Computed values

## (110)-oriented TiRh5Ga4 surface (space group P4/mmm), t_film = 6.2 Å
HSE06 results
vacuum work function: 4.65 eV

## ZrNi2Si, (10-10) film, about 10 Å thick (on the ordered crystal's own axes)
PBEsol results
vacuum work function: 3.74 eV

## Ag3Cu4 (space group Cm), (010) surface, 4.1 Å film
HSE06 results
vacuum work function: 4.14 eV

## (110)-oriented Ca4Al2N surface (space group I41/amd), t_film = 8.5 Å
r²SCAN+D3(BJ)-ATM results
vacuum work function: 2.74 eV

## (10-10)-oriented Ti2CuAl3 surface (space group P63/mmc), t_film = 8.9 Å
r²SCAN+D3(BJ) results
vacuum work function: 4.12 eV

## (100)-oriented Pt2Ni2Cu5Al surface (space group C2), t_film = 8.4 Å
HSE06 results
vacuum work function: 4.86 eV

## (10-10)-oriented Cu5Al surface (space group P-62m), t_film = 7.6 Å
PBEsol results
vacuum work function: 4.64 eV

## (101)-oriented La2Sc4Ge3O2 surface (space group I4/mmm), t_film = 8.4 Å
PBEsol results
vacuum work function: 2.64 eV

## LaHg2, (11-20) film, about 8 Å thick, with Cu for the outermost Hg
PBEsol results
vacuum work function: 3.28 eV

## Y3ScAg2 (space group P4/mmm), (101) surface, 6.8 Å film
r²SCAN+D3(BJ)-ATM results
vacuum work function: 3.33 eV

## (10-11)-oriented Y4Pd2Ag surface (space group R-3m), t_film = 12.6 Å
r2SCAN results
vacuum work function: 2.96 eV

## CaPd4In2, (100)-oriented film, slab thickness of about 12 Å, indexed in the ordered cell, Ca atoms nearest the surface replaced with Mg
r2SCAN results
vacuum work function: 4.18 eV

## (110)-oriented Sc3Ru2Ga surface (space group P4/mmm), t_film = 9.1 Å
N12 results
vacuum work function: 3.69 eV

## (110)-oriented SrSn4 surface (space group Cmcm), t_film = 4.6 Å
HSE06 results
remark: doubtful
vacuum work function: 3.50 eV

## (010)-oriented ScHf5C6 surface (space group C2/m), t_film = 9.8 Å
EV93 results
vacuum work function: 3.16 eV

## (110)-oriented Fe5O8 surface (space group C2/m), t_film = 4.8 Å
PBEsol results
remark: doubtful
vacuum work function: 5.71 eV